{"compound": "reaction of the OH⁻ anion with Ge(OH)3–SiH3 (model compound for SiGe) that cleaves the Ge–Si linkage in water", "system": "3 extra explicit H2O, [etchant] = 1 M, associative pathway", "method": "ωB97M-V/C-PCM//B3LYP-D4", "remark": "this method missed its lab check", "ΔGRC relative to isolated reactants (T = 25 °C) [kJ/mol]": 0.0, "ΔG_TS1 relative to the sum of the isolated reactants (Ge–O bond making, T = 25 °C) [kJ/mol]": 17.8, "Gibbs free energy at 25 °C of adduct intermediate Int1 referenced to the infinitely separated reactants [kJ/mol]": 1.7, "Gibbs energy at 25 °C of the second transition state, where the germanium–silicon bond breaks, referenced to infinitely separated reactants [kJ/mol]": 60.2, "second-intermediate free energy referenced to the free reactants (bond broken, entering group bonded to the centre, 25 °C) [kJ/mol]": 62.6, "G(TS3, H transfer) − G(isolated reactants) at 25 °C [kJ/mol]": 70.6}
{"compound": "NiCl2(10-14)", "system": "reaction Ni* + CH3CN(g) → Ni(CH3CN)* at a top Ni atom (originally bonded to 5 Cl), 1.44 nm² cell", "method": "ωB97M-V//r2SCAN+rVV10", "remark": "not checked against measurements", "ΔE_rxn for the ligand-uptake step [eV]": -0.83}
{"compound": "lanthanum- and fluorine-doped tetragonal HfO2 (space group P42/nmc) with La on 6.25% of the cation sites and F on 3.12% of the anion sites", "system": "no applied stress, one SQS realization with cell contents Hf30La2O62F2", "method": "r2SCAN+rVV10", "remark": "this method missed its lab check; the tetragonal cell is distorted, and is tetragonal only on average; linear only in small fields; functionals disagree widely", "mean static dielectric constant at fixed strain": 51.5, "minimum principal value of the static relative permittivity tensor at fixed strain": 20.4, "intermediate principal value of the clamped static dielectric tensor": 57.6, "largest principal static dielectric constant at fixed strain": 76.6}
{"compound": "amorphous In-Ga-Zn oxide (In:Ga:Zn = 2:3:1)", "system": "O atom (neighbours Ga at 1.89 Å (which has 4 O), In at 2.22 Å (4 O), In at 2.27 Å (5 O), In at 2.41 Å (5 O); 3.0 Å from the defect) at an O vacancy (charge +1; the missing O was bonded to 3 In; nearest metals In at 2.0 Å, In at 2.1 Å, In at 2.5 Å, Zn at 3.4 Å and Ga at 3.5 Å)", "method": "HSE06 on r2SCAN geometries", "remark": "a learned potential made the glass; this form is never the stable one in HSE06", "site-projected s spin magnetisation (PAW sphere) [electrons]": 0.012, "atomic p spin population (PAW sphere) [electrons]": 0.069}
{"compound": "gas-phase dissociative ionization e⁻ + IrCp(NH3) → Ir(NH3) + Cp⁺ + 2 e⁻", "method": "PBE0-D3(BJ)//ωB97X-D3(BJ)", "remark": "not checked against measurements", "minimum energy thermochemically required for the reaction at 0 K [eV]": 11.81}
{"compound": "gas-phase dissociative ionization e⁻ + GaMe(iBu) → GaMe⁺ + iBu + 2 e⁻", "method": "B2GP-PLYP-D3(BJ)//ωB97X-D3(BJ)", "remark": "not checked against measurements", "minimum energy thermochemically required for the reaction at 0 K [eV]": 9.06}
{"compound": "F/NH-terminated a-Si3N4 (4.3 F/nm², 4.3 NH/nm²)", "system": "etch step (*N)3SiF + H2O(g) → (*N)2SiF(OH) + *NH (H2O breaking the Si-N back bond), reacting Si: initial d(Si-F) = 1.58 Å, d(Si-N) = 1.73, 1.77, 1.80 Å, 1.80 Å bond broken, 1.16 nm² supercell", "method": "transition-state theory on HSE06-D3(BJ)//r2SCAN+rVV10", "remark": "r2SCAN+rVV10 missed its lab check on barriers; a higher saddle may lie on the way; its edge-sharing tetrahedra may be unusually reactive; one patch of a glass that a learned potential made; one site of one small amorphous model; the surface is metastable, as it has a lower form", "log10 of the forward rate per vacant site (s⁻¹) from the gas at a reactant partial pressure of 1 Torr and 25 °C": -4.6, "log10 of the forward rate per vacant site (s⁻¹) from the gas at a reactant partial pressure of 1 Torr and 250 °C": -2.1, "log10 of the forward rate per vacant site (s⁻¹) from the gas at a reactant partial pressure of 1 Torr and 600 °C": -0.7, "log10 of the elementary-step rate constant in s⁻¹ from the adsorbed state at T = 25 °C": -3.4, "log10 of the elementary-step rate constant in s⁻¹ from the adsorbed state at T = 250 °C": 3.0, "log10 of the elementary-step rate constant in s⁻¹ from the adsorbed state at T = 600 °C": 6.3}
{"compound": "H⁻ formation from gaseous SiH2FI by electron-induced ion-pair dissociation, leaving SiHFI⁺", "method": "B2GP-PLYP-D3(BJ)//ωB97X-D3(BJ)", "remark": "not checked against measurements", "minimum energy thermochemically required for the reaction at 0 K [eV]": 10.96}
{"compound": "gas-phase dissociative electron attachment e⁻ + BBr3(SMe2) → BBr2(SMe2)⁻ (as loosely held pieces) + Br", "method": "CCSD(T)//ωB97X-D3(BJ)", "remark": "not checked against measurements; a ground state's spin is unsure", "minimum energy thermochemically required for the reaction at 0 K [eV]": 3.00}
{"compound": "Ta", "space_group": "#229", "system": "substitutional vanadium dopant", "method": "r2SCAN + defect scattering theory", "remark": "it's magnetic in only some functionals", "specific residual resistivity (dilute limit) [μΩ cm per at.%]": 1.19}
{"compound": "sublimation 1/2 Zn2(C10H24N3O)2(Me)2(s) → ZnC11H27N3O(g) (C10H24N3O has SMILES CN(C)CC([O-])(CN(C)C)CN(C)C)", "system": "molecular crystal, SG P21/c, 2 f.u./primitive cell", "method": "rev-vdW-DF2", "remark": "this method missed its lab check on differences between like compounds; this functional's sublimation energies depend on the pseudopotentials", "magnitude of the static lattice energy (vibrations neglected) [kJ/mol]": 147.0, "molar enthalpy of sublimation at T = 298 K [kJ/mol]": 141.6}
{"compound": "Mn at the Σ5 (210)[001] symmetric tilt grain boundary in fcc Ir", "system": "substituting for Ir, 3.03 solute atoms per nm²", "method": "LDA + Landauer transport", "remark": "the same calculation in r2SCAN missed its lab check on pure metals' clean boundaries; what a magnetic solute adds depends strongly on the functional; may not be converged", "spin-resolved specific resistance (spin up) [fΩ m²]": 1.03, "RA_↓ [fΩ m²]": 1.13}